Computed values

1. bare TiC(100), reaction MoF6 → MoF4* + F* + F* (in which further bonds part too), 1.21 nm² cell: r2SCAN+rVV10 (remark: not checked against measurements; other bonds change too) reaction energy with the products still adsorbed and the surface annealed, referenced to the separated reactants -3.99 eV